Computed values

[PBEsol] KRb3Li4Te4 (I4mm): ε_s = 8.5
[r2SCAN+rVV10] BaCaMnTe3 (Cmcm), Mn_Te^× (6-fold site), pure-element reservoirs, 36-atom supercell (remark: not the ground state): ΔE_f = 5.75 eV